DFT results

Formula & Symmetry & Functional & Bulk modulus B_0 [GPa] \\
\hline
NbRuRhAl & P4mm & PET-OMat-S (machine-learned potential) & 205 \\